Simulation summary

Formula & System & Theory & Remark & Transition state energy ETS (referenced to the free gas and pristine glass) [eV] & ΔE‡ relative to the molecule's lowest minimum beside the bond [eV] \\
\hline
SiO2 (amorphous) & reaction Si-O + NH3 → Si-NH2 + H-O of one molecule with one Si-O bond, single site chosen for a low-energy TS and product: bond length 1.65 Å, Si under attack bound to 4 O, departing O bound to 2 Si with a bond angle of 157° & PBE0-D3(BJ) on r2SCAN+rVV10 geometries & barely checked against measurements; a learned potential made the glass; probably about 0.2 eV too low, to judge by coupled cluster on molecules & 0.24 & 0.54 \\